formula	case	functional	remark	computed mean energy of the third-lowest majority-spin Mn d level in the gap (above the valence band edge) [eV]	computed bottom of the third-lowest majority-spin Mn d level in the gap (above the valence band edge) [eV]	computed top of the third-lowest majority-spin Mn d level in the gap (above the valence band edge) [eV]	filling of the third-lowest majority-spin Mn d level in the gap [%]	share on Mn of the third-lowest majority-spin Mn d level in the gap [%]
InGaZnO4 (R3m) containing 1.4×10²¹ cm⁻³ of Mn_Zn defects (11.1% of Zn sites)	periodically doped crystal, Ga and Zn segregated by layer, neutral dopants, cell held at the pristine r2SCAN size and shape, no spin-orbit interaction	TASK on r²SCAN geometries	not checked against measurements; the valence band edge is ill-defined	1.53	1.50	1.55	100	69